According to DFT (r2SCAN), S-doped GaN (P63mc, 2.08% of N sites substituted, 9.2×10²⁰ cm⁻³) (periodic array of neutral dopants, at the undoped r2SCAN lattice, site symmetry 3m) (remark: not checked against measurements) has a mean nearest-neighbor distance of S of 2.255 Å, a shortest nearest-neighbor distance of S of 2.251 Å, a longest nearest-neighbor distance of S of 2.267 Å, a displacement of S from the lattice site of 0.02 Å and a mean nearest-neighbor distance of the replaced atom in the undoped host of 1.948 Å.
According to DFT (r2SCAN), InGaZnO4 (R3m) with S on 6.25% of the O sites (3.1×10²¹ cm⁻³) (crystal with Ga and Zn in separate layers, periodic array of neutral dopants, site beside 1 Ga and 3 Zn, at the undoped r2SCAN lattice, site symmetry 3m) (remark: not checked against measurements; another form is close in energy, and other methods may prefer it) has a mean nearest-neighbor distance of S of 2.209 Å, a shortest nearest-neighbor distance of S of 2.194 Å, a longest nearest-neighbor distance of S of 2.253 Å, a displacement of S from the lattice site of 0.18 Å, a mean nearest-neighbor distance of the replaced atom in the undoped host of 1.988 Å and a mean linear lattice strain if the cell were freed of 1.249 %.
According to DFT (r2SCAN), GaAs:S (F-43m, N_S = 8.1×10²⁰ cm⁻³, 3.7% of As sites) (periodic array of neutral dopants, at the undoped r2SCAN lattice, site symmetry -43m) (remark: not checked against measurements) has a mean nearest-neighbor distance of S of 2.479 Å, a displacement of S from the lattice site of 0.00 Å and a mean nearest-neighbor distance of the replaced atom in the undoped host of 2.454 Å.